DFT results

RPBE predicts that a regular Zr-O bond near the Hf<sub>0.5</sub>Zr<sub>0.5</sub>O<sub>2</sub>(100) (orthorhombic)/SiO<sub>2</sub> (amorphous) interface (0.6 Å into the orthorhombic Hf0.5Zr0.5O2 from interface 1, total charge 0, reaction: Zr-O + H2O → Zr-OH + H-O) (remark: one path at one site in one model; a route with other bond changes is lower; not checked against measurements) has an energy at the top of the minimum-energy path relative to the unreacted neutral site and isolated H<sub>2</sub>O of 1.31 eV. HISS gives a normal As-As bond close to the interface between Al<sub>2</sub>O<sub>3</sub> and the As-terminated GaAs(001) surface (1.5 Å into the GaAs from interface 2, the lower As-terminated (001) face of GaAs against Al2O3, total charge 0, reaction: As-As + H2O → As-OH + H-As) (remark: one path at one site in one model; may include a change elsewhere in the stack; not checked against measurements) an energy at the top of the minimum-energy path relative to the unreacted neutral site and isolated H<sub>2</sub>O of 1.66 eV and a final-state energy on the reaction path, measured from the unreacted neutral site and isolated H<sub>2</sub>O of -0.02 eV. HISS predicts that a regular Si-O bond near the interface of amorphous Al2O3 on amorphous SiO2 (0.4 Å into the amorphous Al2O3 from interface 1, total charge 0, reaction: Si-O + H2O → Si-OH + H-O) (remark: one path at one site in one model; not checked against measurements) has an energy at the top of the minimum-energy path relative to the unreacted neutral site and isolated H<sub>2</sub>O of 2.03 eV and a final-state energy on the reaction path, measured from the unreacted neutral site and isolated H<sub>2</sub>O of 0.09 eV. r2SCAN+rVV10 gives an intact Si–Si bond near the interface between SiO<sub>2</sub> and relaxed Si<sub>0.25</sub>Ge<sub>0.75</sub>(001) (0.7 Å into the Si0.25Ge0.75 from interface 2, total charge 0, reaction: Si-Si + H2O → Si-OH + H-Si) (remark: one path at one site in one model; the bonds that change differ from those named; not checked against measurements) an energy at the top of the minimum-energy path relative to the unreacted neutral site and isolated H<sub>2</sub>O of 1.54 eV and a final-state energy on the reaction path, measured from the unreacted neutral site and isolated H<sub>2</sub>O of 0.01 eV. r²SCAN gives a regular Hf-O bond near the Hf<sub>0.5</sub>Zr<sub>0.5</sub>O<sub>2</sub>(100) (orthorhombic)/Al<sub>2</sub>O<sub>3</sub> (amorphous) interface (0.0 Å into the amorphous Al2O3 from interface 1, total charge 0, reaction: among the atoms of Hf-O + H2O, a step that breaks Al-O, Al-O, Al-O and O-H and forms Zr-O, Hf-O, Al-O, Al-O, Al-O and O-H) (remark: one path at one site in one model; a more direct path may be much lower; not checked against measurements) an energy at the top of the minimum-energy path relative to the unreacted neutral site and isolated H<sub>2</sub>O of 0.89 eV. HISS gives a regular Al–O bond near the Al<sub>2</sub>O<sub>3</sub>/Ge(001) interface (0.9 Å into the amorphous Al2O3 from interface 1, the upper (001) face of Ge against Al2O3, total charge 0, reaction: Al-O + H2O → Al-OH + H-O) (remark: one path at one site in one model; an end point may not be fully relaxed; more than one step, with one saddle converged; not checked against measurements) an energy at the top of the minimum-energy path relative to the unreacted neutral site and isolated H<sub>2</sub>O of 0.22 eV. r2SCAN+rVV10 predicts that an O vacancy near the interface of HfO2/SiO2 on Si(110) (0.5 Å into the amorphous SiO2 from interface 1, the upper (110) face of Si against SiO2, total charge 0, reaction: Si-Si + H2O → Si-OH + H-Si) (remark: one path at one site in one model; more than one step, with one saddle converged; not checked against measurements) has an energy at the top of the minimum-energy path relative to the unreacted neutral site and isolated H<sub>2</sub>O of 2.61 eV. r²SCAN gives a normal C-O bond in the near-interface region of the SiO<sub>2</sub>/4H-SiC(1-100) stack (0.4 Å into the amorphous SiO2 from interface 1, total charge 0, reaction: C-O + H2O → C-OH + H-O) (remark: one path at one site in one model; may include a change elsewhere in the stack; not checked against measurements) an energy at the top of the minimum-energy path relative to the unreacted neutral site and isolated H<sub>2</sub>O of 2.21 eV.